{"compound": "Ca2PtCu3", "space_group": "R-3m", "method": "LDA", "electronic density of states near the Fermi level (within about 0.2 eV) [states/eV per atom]": 0.478}
{"compound": "TiNbVBi", "space_group": "I4/mmm", "system": "biaxial ε∥ = -0.5%, (100) plane", "method": "r²SCAN", "electronic density of states near the Fermi level (within about 0.2 eV) [states/eV per atom]": 0.715, "E_strain [meV/atom]": 0.775, "avg. in-plane stress (+ = tension) [GPa]": -1.294}
{"compound": "Ti3Mn2Fe", "space_group": "P4/mmm", "system": "biaxial ε∥ = +1.5%, (001) plane", "method": "LDA", "electronic density of states near the Fermi level (within about 0.2 eV) [states/eV per atom]": 0.943, "maximum atom-resolved spin moment [μ_B]": 0.000}
{"compound": "IrO2", "space_group": "P42/mnm", "method": "r²SCAN", "electronic density of states near the Fermi level (within about 0.2 eV) [states/eV per atom]": 0.479, "direction-averaged Drude plasma frequency [eV]": 3.912, "ab-plane unscreened plasma frequency [eV]": 4.223, "unscreened plasma frequency along c [eV]": 3.200, "product of resistivity and electron mean free path, averaged over directions [10⁻¹⁶ Ω m²]": 11.97, "resistivity–mean free path product in the basal plane [10⁻¹⁶ Ω m²]": 10.70}
{"compound": "Ba2CaRuSe6", "space_group": "I4/m", "method": "LDA", "electronic density of states near the Fermi level (within about 0.2 eV) [states/eV per atom]": 0.797, "maximum atom-resolved spin moment [μ_B]": 0.000}
{"compound": "Hf2MoPd", "space_group": "P4/mmm", "method": "HSE06", "electronic density of states near the Fermi level (within about 0.2 eV) [states/eV per atom]": 0.519, "average Fermi velocity [10⁵ m/s]": 5.212}
{"compound": "HfPd3Zn2", "space_group": "P4/mmm", "method": "GAM", "electronic density of states near the Fermi level (within about 0.2 eV) [states/eV per atom]": 0.642}
{"compound": "LaAg4Al2", "space_group": "I4/mmm", "method": "HSE06", "electronic density of states near the Fermi level (within about 0.2 eV) [states/eV per atom]": 0.309}